First-principles data

We ran RPBE//rev-vdW-DF2 on the elementary step Al(N(CH$_3$)$_2$)2(Me-amd)* → Al(N(CH$_3$)$_2$)(Me-amd)* + N(CH$_3$)$_2$* over Al$_3$Sc(111) with mixed Al/Sc termination (Me-amd: N,N'-dimethylacetamidinate) (remark: this method puts whole depositions too far uphill) and found that its reaction energy (each species adsorbed separately) is -0.52 eV.
When the surface reaction CH$_2$CH(C)O* + O* ⟶ CHCH(C)O* + OH* on the Mo(111) slab is calculated with RPBE//rev-vdW-DF2 (remark: not checked against measurements), the reaction energy (each species adsorbed separately) is -0.01 eV.
When the reaction Si-N + H2O → Si-OH + H-N of one molecule with one Si-N bond in amorphous-phase Si$_2$N$_2$O (at one 1.75 Å bond picked as typical, with the attacked Si bonded to 4 N, and the leaving N to 3 Si at angles of 90° and 151° to the bond) is calculated with PBE0-D3(BJ) on r²SCAN+rVV10 geometries (remark: the same calculation in r2SCAN+rVV10 missed its lab check on reaction energies; a learned potential made the glass), the reaction energy (from the free gas and the empty glass, negative if favourable) is 0.75 eV.
When the etch step *Rh + *Br → RhBr(g) (the Rh is an adatom, and takes Br from the terrace) on Rh(111) with 1.0×10¹⁴ Br/cm² on its terrace (0.99 nm² cell) is calculated with rev-vdW-DF2//r²SCAN+rVV10 (remark: not checked against measurements; its electronic state is in doubt; r2SCAN+rVV10's magnetism here may be an artefact), the reaction energy (to the adsorbed products, before desorption) is -0.03 eV.
We ran RPBE//r²SCAN+rVV10 on the reaction O-H* + O-Hf(C5H5)(NMe2)2* → (O)2Hf(C5H5)(NMe2)* + HNMe2 (later ligand exchange; following O-H* + HfCp(NMe2)3 → O-Hf(C5H5)(NMe2)2* + HNMe2; the grafted Hf is bonded to one O of the surface) on amorphous SiO$_2$ surface with an OH density of 4.1 nm⁻² (1.45 nm² cell) (remark: not checked against measurements; one patch of a glass that a learned potential made) and found that its reaction energy (to the separated products) is -0.39 eV, its reaction energy (to the adsorbed products, before desorption) is 0.01 eV and its desorption energy of the gaseous product is -0.40 eV.
We ran optB88-vdW//rev-vdW-DF2 on the reaction MoOCl4* + SiCl3* → MoOCl3* + SiCl4* on Si-terminated tetragonal MoSi2(112) (remark: this method puts whole depositions too far uphill; the surface itself rearranges) and found that its reaction energy (each species adsorbed separately) is 0.19 eV.
When the reaction Ru(dmpd)2 → C14H21Ru* + H* (by C-H scission; Ru(dmpd)2 = bis(2,4-dimethylpentadienyl)ruthenium) at a full inhibitor layer of acetic acid (bound by AcOH → C2H3O2* + ½ H2; 7.6 per nm²), less one molecule per cell, on bare Ru(0001) (1.57 nm² cell) is calculated with rev-vdW-DF2//r²SCAN+rVV10 (remark: not checked against measurements; a product has no bond to the surface, and might desorb), the reaction energy (from the separated reactants to the adsorbed products) is 0.72 eV.
When the reaction [C2H5O]* + Hf(OtBu)4 → OtBu* + [C2H5O]Hf(OtBu)3 (Hf(OtBu)4 = tetrakis(tert-butoxo)hafnium) at a full inhibitor layer of ethanol (bound by EtOH + OH* → C2H5O* + H2O; 5.9 per nm²) on amorphous HfO$_2$ surface with an OH density of 6.7 nm⁻² (1.19 nm² cell) is calculated with ωB97M-V//r²SCAN+rVV10 (remark: not checked against measurements; in the adsorbed product the ligand only bridges to the surface; one patch of a glass that a learned potential made), the reaction energy (from the separated reactants to the adsorbed products) is 1.29 eV.